Simulation summary

Calculations on BaFeNiP2 (space group I-4m2, No. 119) with r2SCAN meta-GGA yield a theoretical energy band gap of 0.00 eV.

Calculations on BeMnO2 (space group Pna21) with HSE06 hybrid DFT yield a theoretical energy band gap of 3.81 eV.

Calculations on Zn4PF5 (space group P1, No. 1) with r2SCAN+rVV10 yield a cell volume per atom of 13.0 Å³/atom.

Calculations on Cu3VO4 (space group C2/c) with r2SCAN meta-GGA yield a density of 5.55 g/cc, a signed distance to the hull of all other phases (positive above) of 27 meV/atom and an atomisation energy per atom of 4.82 eV per atom.

With r2SCAN+rVV10, we obtain for SiS3 (space group P2_1/c, No. 14) a formation energy per atom of -0.50 eV per atom.

Calculations on MgVO2 (space group R-3m, No. 166) with the RPA on the spins' coupling (on r2SCAN+U's orbitals) yield a FM stabilisation energy in the random-phase approximation (RPA) of -253 meV per magnetic atom.

Calculations on LuMn4Si3 (space group Cmcm) with r2SCAN meta-GGA yield a formation energy per atom of -0.42 eV per atom.

With r2SCAN meta-GGA, we obtain for FeNiSi (space group P6_3/mmc, No. 194) a net magnetization of 0.00 Bohr magnetons per atom.

Calculations on AgCu2SbO4 (space group Immm, No. 71) with r2SCAN+rVV10 yield a formation energy per atom of -0.70 eV per atom.

Calculations on MnAlSi (space group Fdd2, No. 43) with r2SCAN meta-GGA yield a maximum local moment m_max of 1.69 μ_B, a volume magnetization μ0M of 0.00 T and a magnetic energy difference ΔE = E_other − EFM (lowest-energy other order) of -247 meV per magnetic atom.

Calculations on Na2V3O7 (space group C2/m) with r2SCAN meta-GGA yield a density of 4.27 g/cc, a signed distance to the hull of all other phases (positive above) of 73 meV/atom and an atomisation energy per atom of 5.49 eV per atom.

Calculations on InGa3S6 (space group Pc) with r2SCAN+rVV10 yield a formation energy per atom of -0.80 eV per atom.